Computed values

[SCAN] In3Al2P4Sb (Cm), (010) surface, 8.2 Å film (remark: doubtful: it includes the strain energy of another functional's geometry): surface formation energy = 0.69 J/m2
[hybrid DFT (HSE06)] ordered Sc0.5Al0.5N (R-3m, No. 166), (10-10) surface plane, film thickness 5.3 Å: theoretical energy band gap = 1.21 eV
[DFT (PBEsol)] AlB2-type titanium diboride (P6/mmm, No. 191), neutral V_Ti, periodic cell with 24 atoms: DOS near E_F (about ±0.4 eV) = 0.190 states/eV per atom
[DFT (r2SCAN)] Y2CaSe4 (Fd-3m, No. 227): formation energy from the elements = -2.19 eV atom⁻¹
[DFT-LDA] CaTi2S4 (P2/m, No. 10): DOS near E_F (about ±0.4 eV) = 0.553 states/eV per atom
[DFT-LDA] GeBiSbTe4 (R3m, No. 160), atomically thin sheet, 2L (remark: doubtful): workfunction = 5.33 eV
[HSE06@PBE] Li3Ga2AlO6 (C2/m, No. 12): theoretical energy band gap = 6.60 eV
[DFT (PBE)] ordered Al0.5Ga0.5P (P3m1, No. 156), neutral V_P (next to 1 Al and 3 Ga), periodic cell with 32 atoms: average outward relaxation of the first-neighbor shell around the defect = -0.121 Å, maximum atomic displacement in the host lattice = 0.211 Å